DFT results

Crystal	System	Method	Remark	Intra-adsorbate O–C bond length [Å]
CO₂(ads) on O-precovered Ir(111) with an O areal density of 9.7 × 10^14 cm⁻²	slab area 1.03 × 10⁻¹⁴ cm² per cell	rev-vdW-DF2	the search may have missed a lower arrangement of the layer	1.17